According to PBEsol on r²SCAN+rVV10 geometries, a free-standing (112) film of 8 cation layers cut from tetragonal (P42/nmc) HfO2 (indexed on a 3.6 × 3.6 × 5.2 Å cell, with 5 H2O taken up on each face per 36 Å² cell) (remark: not checked against measurements; the film left that phase as it relaxed, and what it became depends on the search) has an excess energy per surface area (mean of both faces, relative to the crystal and free H2O at 0 K) of -1.279 J/m² and an energy relative to the bulk monoclinic (P21/c) phase and free H2O at 0 K of -228.0 meV per cation. At the one-shot HSE06 on r²SCAN+rVV10 orbitals and geometries level, a vacuum-separated Hf$_{0.5}$Zr$_{0.5}$O$_{2}$ (111) slab containing 5 cation planes and constructed from the non-centrosymmetric orthorhombic structure (space group Pca2_1) (polar axis c, Hf and Zr in alternate planes, with 1 HCl taken up on each face per 45 Å² cell) (remark: not checked against measurements; includes the effect of the field from its faces' net charge) shows an excess energy per surface area (mean of both faces, relative to the crystal and free HCl at 0 K) of 0.685 J/m², an energy relative to the bulk monoclinic (P21/c) phase and free HCl at 0 K of 260.3 meV per cation and an energy change from the bare film (per HCl taken up, negative if favorable) of -1.728 eV. According to PBEsol on r²SCAN+rVV10 geometries, a vacuum-separated ZrO$_{2}$ (111) slab containing 2 cation planes and constructed from the non-centrosymmetric orthorhombic structure (space group Pca2_1) (polar axis c, bare) (remark: not checked against measurements; includes the effect of the field from its faces' net charge) has an excess energy per surface area (mean of both faces, relative to the crystal) of 1.171 J/m² and an energy relative to the bulk monoclinic (P21/c) phase of 888.2 meV per cation.